Calculated properties

| Crystal | Space group | Case | Functional | Result |
|---|---|---|---|---|
| orthorhombic HfRhSi(001) surface | #62 | - | DFT-r2SCAN | work function 4.4 eV |
| tetragonal CdSb2 | #98 | - | r²SCAN+rVV10 | density 6.27 g/cm³; energy above competing phases 20 meV/atom; cohesive energy 2.34 eV/atom |
| trigonal Ba2CaO3 | #164 | - | DFT-HSE06 | calculated band gap 3.6 eV |
| alacranite (As8S9) | #13 | start: r²SCAN | G₀W₀@r²SCAN | least direct gap by G0W0 from r2SCAN 2.84 eV; excess of the least direct gap over the band gap by G0W0 from r2SCAN 0.00 eV |